the transition state of the gas-phase ligand exchange Ti(N(CH3)2)4 + SiH(CH3)3 → TiH(N(CH3)2)3 + Si(CH3)3(N(CH3)2), singlet path / ωB97X-D3(BJ) / r(Ti–N) for the bond being broken: 2.06 Å / Mayer bond order of the breaking Ti–N bond: 0.65 / r(Si–H) for the bond being broken: 1.56 Å / Mayer bond order of the breaking Si–H bond: 0.61 / forming Ti–H bond length: 1.92 Å / Ti–H Mayer bond order (forming bond): 0.28
protolytic elimination of HCl from Ti(CH3)(NH2)Cl2 + NH3 to form Ti(CH3)(NH2)2Cl in the gas phase / ωB97X-D3(BJ) / d(Ti–N) of the new bond in the first product: 1.87 Å / MBO of the newly formed Ti–N bond in product 1: 1.16 / q_Hirshfeld(Ti) in product 1: 0.54 e / length of the newly formed H–Cl bond in the second product: 1.28 Å / BO_Mayer(H–Cl) of the new bond in product 2: 0.99
first transition state in the aqueous cleavage of the Ti-N bond of TiF3-NH2 (a cluster model of the oxidised surface of a nitride of Ti) by HO2⁻ (keeping its O-O bond), 3 further explicit waters, etchant at 1 mol/L, a path on which the metal first binds the new group; at this point: Ti-O forms / B3LYP-D4/C-PCM / Ti(central)–N(leaving) bond length: 2.234 Å / modulus of the imaginary frequency ωi: 102 cm⁻¹ / forming Ti–O bond distance: 2.827 Å / angle between the forming bond and the leaving-group bond: 92 deg
reactant complex of the gas-phase ligand exchange Ti(N(CH3)2)4 + Al(CH3)2Cl → Ti(N(CH3)2)3Cl + Al(N(CH3)2)(CH3)2, singlet / ωB97X-D3(BJ) / r(Ti–N) of the scissile bond: 2.11 Å / Mayer bond order of the Ti–N bond broken in the reaction: 0.55 / r(Al–Cl) of the scissile bond: 2.20 Å / Mayer bond order of the Al–Cl bond broken in the reaction: 0.91 / d(Ti–Cl) for the bond formed by the reaction: 3.52 Å / Ti-Cl Mayer bond order (bond formed by the reaction): 0.12
reactant complex of the gas-phase ligand exchange Ti(N(CH3)2)2Cl2 + Al(CH3)3 → Ti(N(CH3)2)(CH3)Cl2 + Al(N(CH3)2)(CH3)2, singlet / ωB97X-D3(BJ) / r(Ti–N) of the scissile bond: 2.04 Å / Mayer bond order of the Ti–N bond broken in the reaction: 0.69 / r(Al–C) of the scissile bond: 2.06 Å / Mayer bond order of the Al–C bond broken in the reaction: 0.70 / d(Ti–C) for the bond formed by the reaction: 2.46 Å / Ti-C Mayer bond order (bond formed by the reaction): 0.52